First-principles data

We ran r²SCAN+U on triclinic InMnO3 [#2] and found that its bulk over shear modulus is 2.30, its longitudinal sound speed is 6.44 km/s, its transverse sound speed is 3.38 km/s, its mean sound speed is 3.78 km/s, its Debye temperature is 497 K and its minimum lattice thermal conductivity is 1.4 W/(m K). We ran DFT (r2SCAN) on LuScO2 [R-3m] and found that its field gradient Vzz (Lu) is 22.1 ×10²¹ V/m², its field gradient's asymmetry (Lu) is 0.00, its quadrupole coupling size (Lu) is 1863 MHz, its highest NQR line (Lu) is 399 MHz, its field gradient Vzz (Sc) is -14.0 ×10²¹ V/m² and its field gradient's asymmetry (Sc) is 0.00. When monoclinic V3SnO9 [#9] is calculated with r²SCAN+U shifted to the HSE06 gap, the refractive index at long wavelengths is 2.10, the electronic permittivity is 4.43, the refractive index at 589 nm is 2.76, the birefringence at long wavelengths is 0.125, the birefringence at 589 nm is 0.726 and the onset of direct absorption at 1 per μm is 1.89 eV. When monoclinic InTa4 [#12] is calculated with DFT (r2SCAN), the states at the Fermi level per eV per atom of its element (Ta 5d) is 0.94, the states at the Fermi level per eV per atom of its element (In 5s) is 0.030 and the states at the Fermi level per eV per atom of its element (In 5p) is 0.21.